{"formula": "BaCaCuBiO₅", "sg": "P4mm", "case": "Cl(O) (4-fold site), 1/20 substitution", "xc": "r2SCAN", "electronic density of states near the Fermi level (within about 0.4 eV) [states/eV per atom]": 0.153, "spin polarization around the Fermi energy [%]": -14.46, "maximum local spin moment [Bohr magnetons]": 0.471}
{"formula": "MgRh₂Ni", "sg": "I4̄m2", "xc": "r2SCAN", "remark": "doubtful: the average over energy may be far from the value at the Fermi level itself, and can even change the other way", "electronic density of states near the Fermi level (within about 0.4 eV) [states/eV per atom]": 0.991}
{"formula": "V₆WMo", "sg": "Amm2", "xc": "HSE06", "electronic density of states near the Fermi level (within about 0.4 eV) [states/eV per atom]": 1.000}
{"formula": "TiCu₈", "sg": "I4/mmm", "case": "Pt(Cu) (next to 10 Cu and 2 Ti), 1/24 substitution", "xc": "PBEsol", "electronic density of states near the Fermi level (within about 0.4 eV) [states/eV per atom]": 0.614}
{"formula": "Sc₃Ga", "sg": "Pm3̄m", "case": "Si(Ga), x_Si = 12.5%", "xc": "PBEsol", "electronic density of states near the Fermi level (within about 0.4 eV) [states/eV per atom]": 1.296}
{"formula": "Ti2Ni9Sb", "sg": "P4/mmm", "case": "Pb substituting for Sb, 1 in 4", "xc": "SOGGA", "electronic density of states near the Fermi level (within about 0.4 eV) [states/eV per atom]": 0.448}
{"formula": "Ca6YSe8", "sg": "Fm-3m", "case": "neutral H interstitial, 30-atom cell", "xc": "r2SCAN+D3(BJ)-ATM", "electronic density of states near the Fermi level (within about 0.4 eV) [states/eV per atom]": 0.286}
{"formula": "MoAl5", "sg": "P6322", "case": "Zr substituting for Mo, 1 in 8", "xc": "mBEEF", "electronic density of states near the Fermi level (within about 0.4 eV) [states/eV per atom]": 0.222}
{"formula": "W₂MoReS₈", "sg": "Imm2", "case": "neutral Re(W), cell size N_atoms = 24", "xc": "LDA", "remark": "doubtful: the cells may differ in a second way, such as a distortion that only some of them made, so their differences needn't come from the stated change", "electronic density of states near the Fermi level (within about 0.4 eV) [states/eV per atom]": 0.403}
{"formula": "yttrium monocarbide", "sg": "C2/m", "case": "neutral V(Y) (5-fold site), cell size N_atoms = 24", "xc": "optB88-vdW", "electronic density of states near the Fermi level (within about 0.4 eV) [states/eV per atom]": 0.537}
{"formula": "Sc₅Si₃", "sg": "P6₃/mcm", "case": "Cd(Sc) (15-fold site), 1/20 substitution", "xc": "LDA", "electronic density of states near the Fermi level (within about 0.4 eV) [states/eV per atom]": 0.691}
{"formula": "ZrPt₂S₂Se₄", "sg": "P3m1", "case": "As(S) (next to 3 Pt), x_As = 12.5%", "xc": "rVV10", "electronic density of states near the Fermi level (within about 0.4 eV) [states/eV per atom]": 0.205}
{"formula": "BaZn₂Al", "sg": "R3m", "case": "neutral V(Zn) (site 1 of 2), cell size N_atoms = 32", "xc": "WC", "electronic density of states near the Fermi level (within about 0.4 eV) [states/eV per atom]": 0.630}
{"formula": "Y8ZnAs3Te4", "sg": "R-3m", "xc": "LDA", "electronic density of states near the Fermi level (within about 0.4 eV) [states/eV per atom]": 0.443}
{"formula": "ScRuPtSn", "sg": "I4̄m2", "case": "Ge(Sn), 1/8 substitution", "xc": "r2SCAN", "electronic density of states near the Fermi level (within about 0.4 eV) [states/eV per atom]": 0.268}
{"formula": "Sr3AuSn3", "sg": "P-1", "case": "neutral He interstitial, 28-atom cell", "xc": "EV93", "electronic density of states near the Fermi level (within about 0.4 eV) [states/eV per atom]": 0.301}
{"formula": "Hf₂TaS₄Te₂", "sg": "P3m1", "case": "Sb(Te) (next to 3 Ta), 1/8 substitution", "xc": "r2SCAN", "electronic density of states near the Fermi level (within about 0.4 eV) [states/eV per atom]": 0.329}
{"formula": "NpAl4", "sg": "Imma", "case": "In substituting for Al (11-fold site), 12.5% In", "xc": "r2SCAN", "remark": "not the ground state", "electronic density of states near the Fermi level (within about 0.4 eV) [states/eV per atom]": 0.519, "spin polarization around the Fermi energy [%]": 24.43, "total spin moment m_s of the cell [Bohr magnetons]": 8.034, "maximum local spin moment [Bohr magnetons]": 3.732}
{"formula": "Ti₂ZnN MAX phase", "case": "Au(Ti), x_Au = 25%", "xc": "revTPSS", "electronic density of states near the Fermi level (within about 0.4 eV) [states/eV per atom]": 0.366}
{"formula": "Sr₂NiCu₃Si₂", "sg": "P3m1", "case": "neutral Bᵢ, cell size N_atoms = 32", "xc": "r2SCAN", "electronic density of states near the Fermi level (within about 0.4 eV) [states/eV per atom]": 0.360}
{"formula": "MoCo₃Al₂", "sg": "P4/mmm", "case": "In(Al), x_In = 25%", "xc": "HSE06", "electronic density of states near the Fermi level (within about 0.4 eV) [states/eV per atom]": 0.279}
{"formula": "SrAu₂ZnGa", "sg": "I4̄m2", "case": "Cd(Ga), 1/5 substitution", "xc": "r2SCAN", "electronic density of states near the Fermi level (within about 0.4 eV) [states/eV per atom]": 0.431}
{"formula": "Ca₃ScAu₄", "sg": "P4/mmm", "xc": "r2SCAN", "electronic density of states near the Fermi level (within about 0.4 eV) [states/eV per atom]": 0.610}
{"formula": "WRu₂Zn", "sg": "Fm3̄m", "case": "neutral V(Zn), cell size N_atoms = 32", "xc": "PBEsol", "electronic density of states near the Fermi level (within about 0.4 eV) [states/eV per atom]": 0.362}
{"formula": "PdAu₂Zn₅", "sg": "C2/m", "case": "Ni(Pd), 1/4 substitution", "xc": "HSE06", "electronic density of states near the Fermi level (within about 0.4 eV) [states/eV per atom]": 0.202}
{"formula": "Hf₂ZrNbN₄", "sg": "P4/mmm", "case": "neutral Nb(Hf), cell size N_atoms = 32", "xc": "PBEsol", "electronic density of states near the Fermi level (within about 0.4 eV) [states/eV per atom]": 0.370}
{"formula": "MgYAg", "sg": "P6̄2m", "xc": "r2SCAN", "electronic density of states near the Fermi level (within about 0.4 eV) [states/eV per atom]": 0.798}
{"formula": "MgLa₂Sn₉", "sg": "P4/mmm", "case": "neutral V(La), cell size N_atoms = 24", "xc": "r2SCAN", "electronic density of states near the Fermi level (within about 0.4 eV) [states/eV per atom]": 0.476}
{"formula": "SrAg6As2", "sg": "P4/mmm", "xc": "MN15-L", "electronic density of states near the Fermi level (within about 0.4 eV) [states/eV per atom]": 0.313}
{"formula": "Sc₃HfTi₄N₈", "sg": "C2/m", "xc": "PBEsol", "electronic density of states near the Fermi level (within about 0.4 eV) [states/eV per atom]": 0.341, "mixing enthalpy with respect to R3̄m Sc₃Hf₅N₈ and R3̄m Sc₃Ti₅N₈ [meV atom⁻¹]": 16.51}
{"formula": "Zr₆NiSi₅", "sg": "Amm2", "case": "middle dopant pair", "xc": "r2SCAN", "electronic density of states near the Fermi level (within about 0.4 eV) [states/eV per atom]": 0.541}
{"formula": "Ta₄AlC₃ MAX phase", "case": "Fe(Ta) (3-fold site), x_Fe = 4.17%", "xc": "HSE06", "electronic density of states near the Fermi level (within about 0.4 eV) [states/eV per atom]": 0.225}